r²SCAN+rVV10 predicts that the reaction Ru(EtCp)2 → C14H17Ru* + H* (by C-H scission; Ru(EtCp)2 = bis(ethylcyclopentadienyl)ruthenium) at a full inhibitor layer of (dimethylamino)trimethylsilane (bound by SiMe3(NMe2) → SiC5H14N* + ½ H2; 2.0 per nm²), less one molecule per cell, on bare Rh(111) (0.99 nm² cell) (remark: r2SCAN+rVV10's magnetism here may be an artefact) has a Bader charge of the reacting Rh atom at the transition state of 0.06 e, a Bader charge of the reacting C atom at the transition state of -0.18 e and a Bader charge of the reacting H atom at the transition state of 0.03 e.